Computed values

compound; symmetry; case; method; remark; result
wurtzite H4NF; -; at 3 GPa; HSE06; -; computed band gap 8.08 eV
Pt2 Sc1 Si2; I4/mmm; -; SevenNet-l3i5 (machine-learned potential); doubtful: the cell is unstable against strain in DFT; "elastic stiffness c11 125.7 GPa; elastic stiffness c12 145.0 GPa; elastic stiffness c13 141.1 GPa; elastic stiffness c33 245.5 GPa; elastic stiffness c44 19.54 GPa"
Cu1 Se2 W1; P6_3mc; -; HSE06; -; atomic volume 18.1 A^3/atom
Li2ZrCl6; R-3; -; HSE06+D3; -; atomic volume 23.3 A^3/atom
Co1 Fe1 Si4; I422; -; LDA; -; atomic volume 11.7 A^3/atom
Cu6 Ga1 Hf1; P4/mmm; -; HSE06; -; computed band gap 0.00 eV
In2 Mg1 O6 Zn2; R3m; +2% biaxial strain in (11-20), no Poisson relaxation; PBEsol; -; minimum optical phonon frequency ω_min at the Γ point (imaginary modes negative) 55.06 cm-1
Al1 K1 S2; C2/c; -; r2SCAN; doubtful; directionally averaged hole effective mass (harmonic mean) 2.368 m₀